crystal, space group, functional, permittivity at 633 nm (ε1), permittivity at 633 nm (ε2)
tetragonal YMg2Sn2, "P4/mmm, tetragonal", r2SCAN, -2.7, 22